Simulation summary

Calculations on a Xe atom (no bond to the surface) of reacted XeF2 (split into Xe (with no bond to the surface) and 2 × F (on Al)) on clean NiAl(110) slab (coverage 1.08 per nm²) with r2SCAN ΔSCF on r2SCAN+rVV10 geometries (remark: not checked against measurements; other products may be lower; the hole is probably overscreened in this small cell) yield a core-level Xe 3d5/2 binding-energy shift (relative to Xe bonded to 2 F in gaseous XeF2, after adding the adsorbate-free surface's work function) of -4.49 eV and a final-state (screening) part of the Xe 3d5/2 shift (relative to Xe bonded to 2 F in gaseous XeF2, after adding the adsorbate-free surface's work function) of -1.45 eV.
Calculations on a Xe atom (in FXe; bonded to F, and to O of the surface) of reacted XeF2 (split into FHOXe (with OH from the slab, with no bond to the surface) and F (on Si)) on α-cristobalite SiO2 (101) with silanol number αOH = 4.9 nm⁻² (single silanols) (coverage 0.61 per nm²) with HSE06 ΔSCF on r2SCAN+rVV10 geometries (remark: not checked against measurements; other products may be lower; less sure, as electrons probably drifted into a level that the hole pulls down) yield a core-level Xe 3d5/2 binding-energy shift (relative to Xe bonded to 2 F in gaseous XeF2) of -1.52 eV.